Simulation summary

formula & space group & case & theory & remark & result \\
\hline
V_O + NH near the interface of a-SiO2 on a-InGaZnO4 (model no. 2) & - & 1.3 Å into the amorphous InGaZnO4 from interface 2 & r2SCAN & one site in one model; a lower structure may be missing; the passivant doesn't stay bonded at the defect; the defect moves or rebonds away from this site; includes a wider rearrangement of the stack; an unsure charge correction; not checked against measurements & defect passivation energy versus isolated N2 and H2 molecules, negative if exothermic, E_F at mid-gap of amorphous InGaZnO4 -0.46 eV; passivation energy by reaction with NH3 and release of H2, negative if exothermic, Fermi level at midgap of amorphous InGaZnO4 0.53 eV \\
NiSi & Pnma & Be migration by the vacancy mechanism, on Si's site, paired with a vacancy of Si, axes b < a < c & PBEsol on r2SCAN geometries & not checked against measurements & binding energy of the solute–vacancy pair (positive values mean binding) -0.13 eV \\
aqueous oxidation of the Si-Si bond of SiF3-SiF3 (a cluster model of silicon) by peracetic acid & - & 3 further explicit waters, etchant at 1 mol/L, multistep oxidation & ωB97M-V/C-PCM//B3LYP-D4 & this method missed its lab check; no saddle was found, so a constrained structure stands in for it & Gibbs energy ΔG of the fourth TS (silicon–oxygen bond cleavage and hydrogen transfer) relative to the separate reactants at 25 °C 17.0 kJ/mol \\
(100) surface of Si0.5Ge0.5 whose dimers each carry OH on silicon and H on germanium, on alternate sides of the row & - & etch step (*GeH)(*Si)2Si(OH) + HF(g) + H2O(g) → (*GeH)(*Si)2SiF + H2O(g) + H2O(g) (HF replacing OH, with H2O as the proton's relay), at the Si that starts bonded to O at 1.66, Si at 2.35, Si at 2.36 and Ge at 2.47 Å, whose 1.66 Å bond breaks, 1.22 nm² cell & r2SCAN+rVV10 & one random arrangement of the alloy; the saddle covers only part of the step & barrier ZPE correction (referenced to the adsorbed initial state) -0.01 eV; change in zero-point energy from the separated reactants to the transition state 0.18 eV \\